Calculated properties

CdPb<sub>5</sub>S<sub>3</sub>Se<sub>3</sub> in Pmm2, No. 25, chlorine-for-sulfur substitution (site 1 of 3), 1 in 6
functional: HSE06
calculated largest E<sub>g</sub> near the Fermi energy: 0.742 eV
calculated E<sub>gap</sub> (HOMO-LUMO): 0.000 eV

In8Te2Se3S3, neutral Se-on-In antisite (site 7 of 8) in a sheet, 32-atom cell
functional: HSE06
remark: doubtful: the cell, or its vacuum, may be too small for this result
calculated largest E<sub>g</sub> near the Fermi energy: 1.362 eV
calculated E<sub>gap</sub> (HOMO-LUMO): 1.362 eV

BaInTaO<sub>5</sub> (barium indium tantalum oxide) in C2/c, No. 15, neutral barium vacancy, 32-atom cell
functional: HSE06
calculated largest E<sub>g</sub> near the Fermi energy: 2.477 eV
calculated E<sub>gap</sub> (HOMO-LUMO): 2.117 eV
total magnetization of the cell: 2 μ_B
largest atomic spin magnetic moment: 0.602 μ_B

CaGa4O7 in C2/c
functional: r²SCAN+rVV10
calculated largest E<sub>g</sub> near the Fermi energy: 3.305 eV
calculated E<sub>gap</sub> (HOMO-LUMO): 3.305 eV

ordered In<sub>0.25</sub>Ga<sub>0.25</sub>Al<sub>0.5</sub>N in I-42m, No. 121, neutral indium vacancy, 40-atom cell
functional: SCAN
calculated largest E<sub>g</sub> near the Fermi energy: 1.022 eV
calculated E<sub>gap</sub> (HOMO-LUMO): 0.561 eV

In<sub>2</sub>Al<sub>5</sub>As<sub>7</sub> (indium aluminum arsenide) in Cm, No. 8, silicon-for-aluminum substitution (site 2 of 5), 1 in 15
functional: HSE06
calculated largest E<sub>g</sub> near the Fermi energy: 1.774 eV
calculated E<sub>gap</sub> (HOMO-LUMO): 0.000 eV

Zr<sub>2</sub>HfS<sub>3</sub>Se<sub>3</sub>, neutral zirconium vacancy (site 2 of 2) in a sheet, 27-atom cell
functional: HSEsol
calculated largest E<sub>g</sub> near the Fermi energy: 2.147 eV
calculated E<sub>gap</sub> (HOMO-LUMO): 2.147 eV

Sr5Se4Te in I4/m, As substituting for Se, 1 in 16
functional: r²SCAN
calculated largest E<sub>g</sub> near the Fermi energy: 1.591 eV
calculated E<sub>gap</sub> (HOMO-LUMO): 0.476 eV

PtSn<sub>2</sub>S<sub>3</sub>Se<sub>3</sub> in P3m1, No. 156
functional: HSE06+D3(BJ)
calculated largest E<sub>g</sub> near the Fermi energy: 0.740 eV
calculated E<sub>gap</sub> (HOMO-LUMO): 0.740 eV

CdZn2STe2 in I-4m2
functional: HSE06
calculated largest E<sub>g</sub> near the Fermi energy: 1.697 eV
calculated E<sub>gap</sub> (HOMO-LUMO): 1.697 eV

TiSi<sub>2</sub>C<sub>3</sub> in Cm, No. 8, neutral carbon self-interstitial, 48-atom cell
functional: evGW0@r²SCAN
calculated largest E<sub>g</sub> near the Fermi energy: 1.756 eV
calculated E<sub>gap</sub> (HOMO-LUMO): 1.756 eV

Bi<sub>3</sub>Sc<sub>2</sub>SbTe<sub>9</sub> in P1, No. 1, neutral bismuth vacancy (site 1 of 3), 30-atom cell
functional: LDA
calculated largest E<sub>g</sub> near the Fermi energy: 0.359 eV
calculated E<sub>gap</sub> (HOMO-LUMO): 0.000 eV

pyrite-type GeN<sub>2</sub>, boron-for-nitrogen substitution, 1 in 16
functional: HSE06
calculated largest E<sub>g</sub> near the Fermi energy: 2.216 eV
calculated E<sub>gap</sub> (HOMO-LUMO): 0.000 eV

GeSi<sub>5</sub> in C2, No. 5, neutral silicon vacancy (site 5 of 6), 48-atom cell
functional: r²SCAN0
remark: doubtful
calculated largest E<sub>g</sub> near the Fermi energy: 1.272 eV
calculated E<sub>gap</sub> (HOMO-LUMO): 1.272 eV

Mg<sub>3</sub>WN<sub>4</sub> (magnesium tungsten nitride) in Pmn2<sub>1</sub>, No. 31
functional: PBEsol
calculated largest E<sub>g</sub> near the Fermi energy: 3.566 eV
calculated E<sub>gap</sub> (HOMO-LUMO): 3.566 eV

PbClBr in Pnma, No. 62, tin-for-lead substitution, 1 in 8
functional: HISS
calculated largest E<sub>g</sub> near the Fermi energy: 4.250 eV
calculated E<sub>gap</sub> (HOMO-LUMO): 4.250 eV